wurtzite zinc(II) oxide, Li$_{Zn}$–N$_{O}$ complex, charge -1, spin 1/2, about C3v symmetry, nucleus: Zn with 4 O at 1.97 to 2.00 Å, 2.99 Å from the atom with the most spin
functional: DD-PBE0 on HSE06 geometries
⁶⁷Zn quadrupolar coupling constant C$_Q$: 5.85 MHz
net unpaired spin inside the atomic Voronoi polyhedron: 0.003 electrons